Simulation summary

compound	symmetry	method	net magnetization [Bohr magnetons per atom]
NaGeSbO5	C2/c	r2SCAN	0.0
Rb<sub>2</sub>Te	P6<sub>3</sub>/mmc	r²SCAN+rVV10	0.0
Bi<sub>2</sub>Mn<sub>2</sub>Ca	P2<sub>1</sub>/m	r2SCAN	0.0
ZnCN<sub>2</sub>	I-42d	HSE06	0.0
FeRh4Ir	P4/mmm	r2SCAN	0.0
SiTeSe	I212121	r²SCAN+rVV10	0.0
GaPtSe	P2<sub>1</sub>/c	r2SCAN	0.0
BeRuTh	P-6m2	r²SCAN+rVV10	0.0